Computed values

compound, space group, theory, remark, result
AgCuSnTe3, P21/m, HSE06 hybrid DFT, -, bandgap calculated with spin–orbit coupling (SOC) 0.00 eV
LaBiSb2, "P4/mmm, #123", r2SCAN+rVV10, -, V/N 29.1 Å3/atom
Ag5BiS4, Immm, r2SCAN meta-GGA, -, E_form -0.13 eV atom⁻¹
Na2PmErTe4, "P2/m, #10", r2SCAN+rVV10, 4f levels left out, distance to the convex hull 4 meV/atom; crystal density 5.73 g/cm3; formation energy E_f calculated with spin–orbit coupling (SOC) -1.549 eV atom⁻¹
ZrMn3Rh4, "Im-3m, #229", r2SCAN meta-GGA, -, Fermi-level DOS projected onto Zr 4d orbitals (per eV per Zr atom) 0.25; Fermi-level DOS projected onto Mn 3d orbitals (per eV per Mn atom) 0.34; Fermi-level DOS projected onto Rh 4d orbitals (per eV per Rh atom) 0.38
NaCeAu2P2, "P-3m1, #164", r2SCAN meta-GGA, -, Ce-projected spin moment magnitude from a calculation with spin-orbit coupling 0.99 μ_B; net spin moment with SOC 1.05 μB per formula unit
FeH2Br5, P21/m, r2SCAN+U+rVV10, -, "occupation n_3d per Fe atom 6.0; iron 3d band centre (filled states only, valence band top at zero) -5.70 eV; occupation n_1s per H atom 0.5; hydrogen 1s band centre (filled states only, valence band top at zero) -4.52 eV; occupation n_4p per Br atom 5.4; bromine 4p band centre (filled states only, valence band top at zero) -1.64 eV"
SrSc4Ag5, "P4/mmm, #123", r2SCAN meta-GGA, -, V_zz at the Sr nucleus -8.13 ×10²¹ V/m²; electric field gradient asymmetry η at the strontium nucleus 0.00; magnitude of the Sr quadrupole coupling constant 60.0 MHz; position of the highest-frequency peak in the strontium NQR spectrum 9.99 MHz
MoNi6Sb, Pmm2, r2SCAN meta-GGA, -, magnitude of the Sb quadrupole coupling constant 17.8 MHz; position of the highest-frequency peak in the antimony NQR spectrum 5.27 MHz
TlAgFe2Br8, "C2/m, #12", HSE06 hybrid DFT, -, calculated band-gap energy 2.29 eV
CuMoO4, "P-1, #2", r2SCAN meta-GGA, -, electron effective mass m* 6.30 mₑ
C8H9NO, P-1, r2SCAN+rVV10, -, VB1–VB2 splitting 0.01 eV
LiV2O3(PO4), "P21, #4", r2SCAN+U, -, closest P–O contact distance 1.52 Å; closest V–O contact distance 1.72 Å; closest Li–O contact distance 1.90 Å
ordered Ta2.5Nb2.5Si3, "Cm, #8", r2SCAN meta-GGA, -, E_form -0.66 eV atom⁻¹
Ta3W, R-3m, r2SCAN meta-GGA, -, unscreened plasma energy of the conduction electrons 8.01 eV; unscreened plasma energy (minimum over polarisation directions) 7.85 eV; lowest plasmon energy 23.52 eV; solar-weighted absorptance of an optically thick sample 34 %; visible transmittance T_vis at a film thickness of 10 nm 28 %; hyperbolic bandwidth 0.00 eV
DyPdGa2, "Cmcm, #63", r2SCAN meta-GGA, -, "optical dielectric constant (real part, 633 nm) -1.4; ε″(633 nm) 18"
V2AlC, "R-3m, #166", r2SCAN meta-GGA, -, reflectance (λ = 450 nm) 49 %; reflectance (λ = 550 nm) 49 %; reflectance (λ = 633 nm) 49 %; reflectance (λ = 650 nm) 51 %
C15H15F2NO3, P-1, r2SCAN+rVV10 shifted to the HSE06 gap, -, "index of refraction at 589 nm for light polarized 11° from the c-axis 1.51; n (λ = 589 nm, E at 26° to a) 1.79; refractive index at 589 nm for light polarized at 23° to b 1.90"
Cs2MnO4, "Cc, #9", r2SCAN+U, -, m_e* (DOS) 8.8 mₑ; effective density of states in the conduction band at 300 K 6.5e+20 cm^-3; CB1–CB2 separation within the CBM spin channel 0.00 eV; E_CBM(opposite spin) − E_CBM 0.88 eV; effective mass of a hole (m*_h) 14 mₑ; hole density-of-states effective mass 11 mₑ
SrMgAg2Al2, P-3m1, r2SCAN meta-GGA, -, mean Bader charge on strontium atoms 1.40 e; mean Bader charge on magnesium atoms 1.57 e; mean Bader charge on silver atoms -1.93 e; mean Bader charge on aluminum atoms 0.45 e
AgZn6Al5, "C2/m, #12", r2SCAN meta-GGA, -, unscreened plasma energy of the conduction electrons 8.46 eV; unscreened plasma energy (minimum over polarisation directions) 8.16 eV; lowest plasmon energy 14.31 eV; −ε_1/ε_2 at 633 nm 1.4; solar-weighted absorptance of an optically thick sample 14 %; visible transmittance T_vis at a film thickness of 10 nm 13 %
CoGaTeO6, "C2/c, #15", r2SCAN+U, -, "largest local spin moment inside an integration sphere 3.07 μ_B; average spin splitting in the highest 1 eV of occupied states 0.035 eV; splitting between spin-up and spin-down bands averaged over the bottom 1 eV of empty states 0.041 eV; altermagnetic stabilisation energy, min E_other − min E_AM 9.3 meV per magnetic atom"
C10H7FN2O2, P21, r2SCAN+rVV10 shifted to the HSE06 gap, -, direct-transition absorption onset at α = 1 × 10⁴ cm⁻¹ 3.30 eV; calculated optical absorption onset relative to E_g 0.07 eV; direct-transition absorption onset at α = 10 × 10⁴ cm⁻¹ 3.30 eV; α_dir(589 nm) 0.00 per μm; maximum theoretical PV efficiency for a 0.5-micrometer-thick absorber (direct absorption only) 2.0 %
Ca3Mg4, "I4/mmm, #139", r2SCAN meta-GGA, -, unscreened plasma energy of the conduction electrons 5.09 eV; unscreened plasma energy (minimum over polarisation directions) 4.92 eV; lowest plasmon energy 9.68 eV; −ε_1/ε_2 at 633 nm 1.3; solar-weighted absorptance of an optically thick sample 23 %; visible transmittance T_vis at a film thickness of 10 nm 37 %